Calculated properties

DFT (PBEsol) run on Ag3In2Sn (P4/mmm, No. 123), Cd_{In}, sublattice concentration 1/8 finished: D(E) averaged from about 0.4 eV below to about 0.4 eV above E_F = 0.340 states/eV per atom
DFT-LDA run on TiIrSi (Pnma, No. 62) finished: D(E) averaged from about 0.4 eV below to about 0.4 eV above E_F = 0.645 states/eV per atom
GFN1-xTB (tight binding) run on TiMoS4 (P-6m2, No. 187), Nb_{Ti}, sublattice concentration 1/4 (remark: doubtful: it relaxed to a cell whose proportions differ from the given one's by over 8%) finished: D(E) averaged from about 0.4 eV below to about 0.4 eV above E_F = 0.404 states/eV per atom
PBE+D3(BJ) run on WTe2 (Pmn21, No. 31) finished: D(E) averaged from about 0.4 eV below to about 0.4 eV above E_F = 0.290 states/eV per atom